C₁₉H₁₆ClNO₂ (space group P1̄) was studied in r²SCAN+rVV10, where its energy separation ΔE to the next valence band equals 0.00 eV.

La2Pt4Ga3 (space group Cmce) was studied in r2SCAN, where its shortest Pt–Ga distance equals 2.57 Å and its shortest La–Pt distance equals 3.03 Å.

GaRh₂Y₂ (space group C2/c) was studied in r2SCAN, where its absorption cross section per unit volume of a small sphere in water from 400 to 700 nm equals 16 μm²/μm³ and its absorption cross section per unit volume of a small sphere in water from 700 to 1350 nm equals 5.1 μm²/μm³.

Within r2SCAN, Mg₂Ba₂As₂O (space group C2/m) is found to have an electric field gradient Vzz at O of 0.26 ×10²¹ V/m², an asymmetry parameter of the electric field gradient at O of 0.73, an O quadrupolar coupling magnitude of 0.161 MHz and a maximum oxygen nuclear quadrupole resonance (NQR) frequency of 0.045 MHz.

TaGaCaO₅ (space group C2/c) was studied in HSE06, where its calculated Eg equals 5.3 eV.

Al₄MgLa (space group P6/mmm) was studied in r2SCAN, where its plasma frequency equals 4.38 eV, its rms band velocity at the Fermi level equals 6.44 ×10⁵ m/s, its product of electrical resistivity ρ and carrier mean free path λ equals 17.9 ×10⁻¹⁶ Ω m², its minimum plasma frequency equals 2.34 eV, its Drude plasma energy (maximum over directions) equals 5.10 eV and its ρ × λ (best axis) equals 13.5 ×10⁻¹⁶ Ω m².

Ga₃RhZr₃Ge₂ (space group P6̄2m) was studied in r2SCAN, where its cell volume per atom equals 17 A^3/atom.

Within r2SCAN, NbRh6Sn (space group P4/mmm) is found to have a Bader partial charge averaged over Nb sites of 1.54 e, a Bader partial charge averaged over Rh sites of -0.40 e and a Bader partial charge averaged over Sn sites of 0.87 e.